Simulation summary

Within LDA, ordered Cs2SnBr0.5Cl1.5I2 in C2/m is found to have an energy of mixing from Cs2SnCl2I2 and Cs2SnBr2I2 in the I4/mmm structure of 1.243 meV/atom.